Simulation summary

HSE06 on r²SCAN geometries run on GaN (P63mc) with Y on 2.78% of the Ga sites (1.2×10²¹ cm⁻³), periodic array of neutral dopants, at the undoped r2SCAN lattice, no spin-orbit coupling (remark: not checked against measurements) finished: EV(doped) − EV(undoped) with the host cores aligned = -0.048 eV, unfolded spectral weight of the valence band maximum = 97 %, Y character of the VBM = 1.0 %, ΔEC on doping (host-core aligned) = 0.038 eV, unfolded spectral weight of the conduction band minimum = 97 %, Y character of the CBM = 1.1 %
HSE06-D3(BJ)//r²SCAN+rVV10 run on Si(100)-2×1 with each dimer capped by one NH2 and one H and all NH2 aligned along one side of the row, etch step (*Si)2(*SiH)Si(NH2) + HF(g) + HF(g) → (*Si)2(*SiH)SiF + HF(g) + NH3(g) (HF replacing NH2, with a second HF as the proton's relay), 1.18 nm² cell (remark: r2SCAN+rVV10 missed its lab check on barriers; a higher saddle may lie on the way; the saddle covers only a later part of the step) finished: ΔE‡ relative to the adsorbed reactants = 0.46 eV, relative TS energy (separated reactants = 0) = -1.09 eV, overall activation energy (maximum energy rise from any state to any later state, desorption included) = 0.81 eV
r²SCAN+rVV10 run on clean (111) surface of Cu2O, C atom (in CH3; bonded to 3 H, and to O of the surface; one of 2 alike) of reacted AlMe3 (split into CH3Al (on O), CH3 (on O) and CH3CuO (with CuO from the slab, with no bond to the surface)), coverage 0.81 per nm² (remark: another termination may be more stable; the surface is metastable, as it has a lower form; includes a rearrangement of the slab; other products may be lower) finished: shortest C–H bond length = 1.09 angstrom, longest C–H bond length = 1.10 angstrom, carbon–oxygen bond distance to the surface = 1.42 angstrom, z − z(top heavy atom of the adsorbate-free surface) = 1.9 angstrom
ωB97X-D3(BJ) run on the transition state of the gas-phase protolysis TaH(CH3O)4 + H2 → TaH2(CH3O)3 + CH3OH, singlet path finished: absolute frequency of the imaginary mode = 1152 cm⁻¹, length of the extra tantalum-hydrogen bond connecting the two reaction partners = 2.04 angstrom, MBO(Ta–H) for the additional bond between reactants 1 and 2 = 0.22, net charge of the first reactant fragment from Hirshfeld population analysis = 0.00 e
binary-encounter-Bethe (BEB) theory on G0W0 levels//ωB97X-D3(BJ) run on gaseous TiCl(OH)3, name: chlorotrihydroxotitanium (remark: not checked against measurements) finished: total ionization cross section at an incident electron energy of 12 eV = 0.163 Å², total ionization cross section at an incident electron energy of 15 eV = 1.64 Å², total ionization cross section at an incident electron energy of 20 eV = 4.45 Å², total ionization cross section at an incident electron energy of 30 eV = 8.42 Å², total ionization cross section at an incident electron energy of 50 eV = 12.0 Å², total ionization cross section at an incident electron energy of 70 eV = 13.0 Å²
ωB97X-D3(BJ) run on saddle point for the gas-phase MoCl3F + HF → MoCl2F2 + HCl protonolysis reaction, triplet path finished: absolute frequency of the imaginary mode = 109 cm⁻¹, net charge of the first reactant fragment from Hirshfeld population analysis = -0.06 e, spin density summed over the first reactant's atoms = 1.98
ωB97M-V with measured sublimation enthalpies run on the reaction WH2Cp2(g) + 26 O3(g) → W(s) + 10 CO2(g) + 26 O2(g) + 6 H2O(g) (remark: this method missed its lab check) finished: ΔrH(298 K) = -106.87 eV
ωB97M-V/SMD//B3LYP-D4 run on water attack on cluster-modeled SnO2 (Sn(OH)3-OSn(OH)3) with Sn-O bond rupture in aqueous solution, 6 further explicit waters, in pure water, hydrolysis (remark: this method missed its lab check; the change with temperature is unreliable; a structure keeps a stray imaginary mode; the metal has fewer neighbors than in many solids, so may react far more easily than its film; the metal may hold too few waters; ωB97M-V's barriers on metals are below measured ones; forms with a further bridge, which can be much lower, were left out) finished: largest free energy barrier at 80 °C measured from the reactants or any preceding minimum = 58.1 kJ/mol, common logarithm of the transition-state theory (TST) rate per bond per second in pure water at 80 °C = 4.3, largest free energy barrier at 160 °C measured from the reactants or any preceding minimum = 60.1 kJ/mol, common logarithm of the transition-state theory (TST) rate per bond per second in pure water at 160 °C = 5.7